{"compound": "half-Heusler TiNiSn", "space_group": "F-43m", "system": "(110) surface, ending in TiNiSn over TiNiSn", "method": "r²SCAN", "displacement of surface titanium atoms away from the middle of the slab [Å]": -0.15, "displacement of surface nickel atoms away from the middle of the slab [Å]": -0.16, "displacement of surface tin atoms away from the middle of the slab [Å]": 0.18}
{"compound": "(001)-oriented Ca2Pd2In surface", "space_group": "C2/c", "system": "Ca termination above 2 Pd", "method": "r²SCAN", "work function [eV]": 2.61}
{"compound": "chalcopyrite Ga2AsP", "space_group": "I-42d", "system": "phosphorus-site vacancy, growth conditions most conducive to defect formation", "method": "r2SCAN with HSE06 band edges", "remark": "further charges may be stable", "formation energy in the +3 charge state with the Fermi level at the valence band maximum [eV]": 1.84, "formation energy in the +2 charge state with the Fermi level at the valence band maximum [eV]": 1.90, "formation energy in the +1 charge state with the Fermi level at the valence band maximum [eV]": 1.76, "formation energy in the 0 charge state with the Fermi level at the valence band maximum [eV]": 2.65, "formation energy in the -1 charge state with the Fermi level at the valence band maximum [eV]": 3.36, "formation energy in the -2 charge state with the Fermi level at the valence band maximum [eV]": 5.14}
{"compound": "(110)-oriented Mg3Ru2 surface", "space_group": "P4_132", "system": "half a layer of Mg termination above Mg, 2 Mg and 2 Ru", "method": "r²SCAN", "displacement of surface magnesium atoms away from the middle of the slab [Å]": 0.02}
{"compound": "Bi2Se3", "space_group": "C2/m", "system": "substitutional nickel impurity at the bismuth site, 4i, frac. coords. 0.02 0 0.29, growth conditions minimizing the defect's E_form", "method": "r2SCAN+rVV10 with HSE06 band edges", "defect formation energy at mid-gap [eV]": 1.14}
{"compound": "Ga2O3", "system": "Ag(i) diffusion, β-phase, singly positive", "method": "CCSD(T) embedded in RPA+", "remark": "this method missed its lab check", "ΔEm ([0 1 0] direction) [eV]": 0.06}
{"compound": "CuAlxFe1−xS2 (x = 0.75)", "space_group": "I-42d", "system": "substitutionally disordered alloy", "method": "r²SCAN", "atomic volume [Å³/atom]": 18.4}
{"compound": "cubic Y2O3", "system": "substitutional hafnium impurity at the yttrium site, 24d (0.28, 0, 0.25), at the defect's most favourable chemical potentials", "method": "r2SCAN with HSE06 band edges", "defect formation energy at mid-gap [eV]": -1.65}
{"compound": "InGaAlSb3", "space_group": "Imm2", "system": "substitutional magnesium impurity at the aluminum site", "method": "HSE06", "E(-/0) - E_VBM [eV]": 0.02, "E_CBM - E(-/0) [eV]": 0.93}
{"compound": "RbBS3", "space_group": "P21/c", "system": "Rb vacancy", "method": "r2SCAN with HSE06 band edges", "remark": "further charges may be stable", "number of unpaired electrons in the 0 charge state": 1, "number of unpaired electrons in the -1 charge state": 0.00}
{"compound": "TiS3", "space_group": "P21/m", "system": "P on S's site, site 2e at 0.03 0.25 0.82", "method": "r2SCAN+rVV10 with HSE06 band edges", "E(+/3+) - E_VBM [eV]": 0.15, "E_CBM - E(+/3+) [eV]": 0.94, "E(0/+) - E_VBM [eV]": 0.28, "E_CBM - E(0/+) [eV]": 0.81, "E(-/0) - E_VBM [eV]": 0.53, "E_CBM - E(-/0) [eV]": 0.56}
{"compound": "C", "system": "In(i) diffusion, diamond-cubic, singly positive", "method": "HSE06", "remark": "In r2SCAN a form with the displaced host atom further from the guest, or the host further rearranged, lies up to 0.6 eV below the lowest compact form; At the highest saddle the closed shell isn't the lowest electronic state; If the spin changes on the way, to 2 unpaired electrons, the barrier in r2SCAN could be as low as 4.68 eV; If the spin changes on the way, to 2 unpaired electrons, the barrier in HSE06 could be as low as 4.81 eV; r2SCAN's value in the smaller cell, where this and the later corrections are taken, differs from the larger cell's by 0.28 eV", "migration energy for three-dimensional diffusion [eV]": 4.89}